Computed values

C4H10N2O4 in P2_12_12_1, no. 19, (001) plane strained biaxially by -1.5% by EV93 (remark: doubtful) -> hole effective mass (harmonic mean over directions) 5.369 mₑ
YSc2AlN4 in Cm, no. 8 by SOGGA11 -> E_f -1.5 eV per atom
YPd in Pm-3m, no. 221 by mBEEF -> E_f -1.0 eV per atom; vs measured: YPd (phase not stated): formation enthalpy = -190 kJ/mol (298 K, high temperature calorimetry)
ScPdLiAl in I-4m2, no. 119 by r²SCAN -> cell volume per atom 16 Å³ per atom